With transition-state theory on r2SCAN+rVV10, we obtain for the etch step *IrO2 + *O → IrO3(g) (the Ir is an adatom, and takes O from the terrace) on Ir(111) whose terrace holds 1.0 O atoms per nm² (simulation cell with a 1.02 nm² cross-section parallel to the surface) (remark: not checked against measurements; a higher saddle may lie on the way; the products lie above the transition state) a log10 of the first-order rate constant k (s⁻¹) for crossing the barrier at 25 °C of -5.5, a log10 of the first-order rate constant k (s⁻¹) for crossing the barrier at 250 °C of 2.4 and a log10 of the first-order rate constant k (s⁻¹) for crossing the barrier at 600 °C of 6.6.